| formula | case | theory | remark | initial-state O 1s core-level shift (CLS) from the mean O binding energy in the defect-free film [eV] | defect-induced initial-state shift in the O 1s binding energy of the same atom [eV] |
|---|---|---|---|---|---|
| a-InGaZnO<sub>4</sub> (cooling rate 3 K/ps) | O atom (bonded to 1 In, 1 Ga and 1 Zn; to 1 In, 1 Ga and 2 Zn without the defect; 2.25 Å from the defect) at an O vacancy (charge +2; the missing O was bonded to 1 In, 1 Ga and 2 Zn; nearest metals Zn at 2.2 Å, In at 2.5 Å, Ga at 2.7 Å, Zn at 3.0 Å and In at 3.5 Å) | r2SCAN meta-GGA | not checked against measurements; a learned potential made the glass; includes a lasting rearrangement of the glass; without the cell's charged background, about 0.2 eV higher per unit of positive charge; with the core hole its sign may differ | -0.42 | 0.49 |